Simulation summary

Compound & Case & Theory & Remark & Result \\
\hline
gaseous BH2 & name: boron dihydride & r2SCAN-D4//ωB97X-D3(BJ) & - & adiabatic IE 8.55 eV \\
gaseous Se(NH2)(NEtMe) & name: amido(ethylmethylamido)selenium & CCSD(T)//ωB97X-D3(BJ) & not checked against measurements; the ion is at best metastable & adiabatic IE 7.38 eV; adiabatic electron affinity for forming the anion as weakly bound fragments -0.13 eV; vertical electron detachment energy of the weakly bound anionic fragment complex 2.12 eV \\
gaseous TiS & name: titanium monosulfide & CCSD(T)//ωB97X-D3(BJ) & not checked against measurements & adiabatic IE 6.99 eV; adiabatic electron affinity 1.50 eV; anion VDE 1.53 eV \\
gaseous AlMeI & name: iodo(methyl)aluminium & PBE0-D3(BJ)//ωB97X-D3(BJ) & - & adiabatic IE 6.77 eV \\
gaseous C4H4N (SMILES C1=C[N]C=C1) & - & ωB97M-V//ωB97X-D3(BJ) & not checked against measurements; a ground state's spin is unsure & adiabatic IE 9.02 eV \\
gaseous Mo(EtCp) & name: (ethylcyclopentadienyl)molybdenum & r2SCAN-D4//ωB97X-D3(BJ) & not checked against measurements & AIE (cation rearranges) 5.68 eV; VEA 0.87 eV; adiabatic electron affinity 1.05 eV; anion VDE 1.19 eV \\
gaseous WOF3(NHMe2) & name: (dimethylamine)trifluorooxotungsten & ωB97M-V//ωB97X-D3(BJ) & not checked against measurements & adiabatic IE 7.29 eV \\
gaseous NiCl2(PH3) & name: dichloro(phosphine)nickel & CCSD(T)//ωB97X-D3(BJ) & not checked against measurements; spin-contaminated & adiabatic IE 9.06 eV \\
gaseous MoCl5(NHMe) & name: pentachloro(methylamido)molybdenum & r2SCAN-D4//ωB97X-D3(BJ) & not checked against measurements; the ion is at best metastable & adiabatic IE 8.72 eV \\
gaseous SiF3(PMe3) & name: trifluoro(trimethylphosphine)silicon & ωB97M-V//ωB97X-D3(BJ) & not checked against measurements & adiabatic IE 4.80 eV \\
gaseous N2O & name: nitrous oxide & r2SCAN-D4//ωB97X-D3(BJ) & - & adiabatic IE 12.76 eV \\
gaseous NiF(acac) & name: (acetylacetonato)fluoronickel & PBE0-D3(BJ)//ωB97X-D3(BJ) & not checked against measurements; a ground state's spin is unsure & adiabatic IE 8.78 eV \\
gaseous CHBrI & name: bromoiodomethyl radical & B2GP-PLYP-D3(BJ)//ωB97X-D3(BJ) & - & adiabatic IE 7.84 eV \\
gaseous AsOF2 & name: difluorooxoarsenic & ωB97M-V//ωB97X-D3(BJ) & not checked against measurements & adiabatic IE 11.04 eV; VEA 3.73 eV; adiabatic electron affinity 4.08 eV; anion VDE 4.34 eV \\
gaseous TaF4(C2H4) & name: (ethylene)tetrafluorotantalum & ωB97M-V//ωB97X-D3(BJ) & not checked against measurements & adiabatic IE 7.27 eV \\
gaseous SnCl4(PH3) & name: tetrachloro(phosphine)tin & ωB97M-V//ωB97X-D3(BJ) & not checked against measurements; DFT may falsely share the charge between the ion's pieces & IP_ad (cation is a complex of weakly interacting fragments) 9.22 eV \\
gaseous Pt & name: platinum atom & ωB97M-V//ωB97X-D3(BJ) & not checked against measurements; a ground state's spin is unsure & adiabatic IE 8.66 eV \\
gaseous GeS & name: germanium monosulfide & PBE0-D3(BJ)//ωB97X-D3(BJ) & not checked against measurements & adiabatic IE 9.86 eV; VEA 0.57 eV; adiabatic electron affinity 0.72 eV; anion VDE 0.80 eV \\
gaseous BiMe & name: methylbismuth & B2GP-PLYP-D3(BJ)//ωB97X-D3(BJ) & - & adiabatic IE 7.42 eV \\
gaseous LaI3 & name: lanthanum triiodide & B2GP-PLYP-D3(BJ)//ωB97X-D3(BJ) & not checked against measurements & AIE (cation rearranges) 8.58 eV; adiabatic electron affinity 1.85 eV \\
gaseous CoMe(CO)2 & name: dicarbonyl(methyl)cobalt & B2GP-PLYP-D3(BJ)//ωB97X-D3(BJ) & not checked against measurements; a ground state's spin is unsure; spin-contaminated & adiabatic IE 7.68 eV \\
gaseous PtH & name: platinum monohydride & CCSD(T)//ωB97X-D3(BJ) & not checked against measurements; includes a large, rough spin-orbit shift; the ion may have a lower form & adiabatic IE 9.39 eV \\
gaseous WI5 & name: tungsten pentaiodide & ωB97M-V//ωB97X-D3(BJ) & not checked against measurements; unsure, as CCSD(T) disagrees; a ground state's spin is unsure; the ion may have a lower form & adiabatic IE 8.21 eV \\
gaseous H2S & name: hydrogen sulfide & CCSD(T)//ωB97X-D3(BJ) & not checked against measurements & adiabatic IE 10.40 eV \\
gaseous WClBr2 & name: dibromochlorotungsten & CCSD(T)//ωB97X-D3(BJ) & not checked against measurements; a ground state's spin is unsure & adiabatic IE 8.06 eV \\
gaseous triazole & name: 1,2,4-triazole & r2SCAN-D4//ωB97X-D3(BJ) & - & adiabatic IE 9.78 eV \\
gaseous TiCl3(OEt) & name: trichloro(ethoxo)titanium & PBE0-D3(BJ)//ωB97X-D3(BJ) & not checked against measurements; the ion is at best metastable & adiabatic IE 10.17 eV \\
gaseous SiF3O & name: trifluorosiloxy radical & CCSD(T)//ωB97X-D3(BJ) & - & adiabatic IE 12.63 eV \\
gaseous Rh(CO)(NO) & name: carbonyl(nitrosyl)rhodium & B2GP-PLYP-D3(BJ)//ωB97X-D3(BJ) & not checked against measurements; the double hybrid and the other functionals disagree; spin-contaminated & adiabatic IE 9.43 eV \\
gaseous Ge(SiH3)4 & name: tetrakis(silyl)germane & ωB97M-V//ωB97X-D3(BJ) & not checked against measurements & adiabatic IE 8.62 eV; adiabatic electron affinity 0.22 eV; anion VDE 1.55 eV \\
gaseous IrO2Cl2 & name: dichlorodioxoiridium & ωB97M-V//ωB97X-D3(BJ) & not checked against measurements; unsure, as CCSD(T) disagrees & adiabatic IE 10.07 eV; adiabatic electron affinity 4.29 eV \\
gaseous SbPhCl & name: chloro(phenyl)antimony & ωB97M-V//ωB97X-D3(BJ) & not checked against measurements & adiabatic IE 7.44 eV \\